With PBE, we obtain for Hf2ZrTiO8 [Pm, monoclinic] (+4.5% (010) biaxial strain, out-of-plane dimension fixed) a hole effective mass (harmonic mean over directions) of 1.365 m_0. Calculations on GaAlSb2 [P3m1, trigonal] (uniaxially strained by +0.75% along [11-20]) with PBE0@PBE yield a calculated lowest direct band-gap energy E_dir of 1.513 eV. With TPSS, we obtain for HfZrO4 [I41/a, tetragonal] (remark: doubtful) a hole effective mass (harmonic mean over directions) of 1.592 m_0. With PBE+D3(BJ), we obtain for Li2TeO3 [C2/c] (-1.2% biaxial strain in the (001) plane) (remark: doubtful) a hole effective mass (harmonic mean over directions) of 2.774 m_0.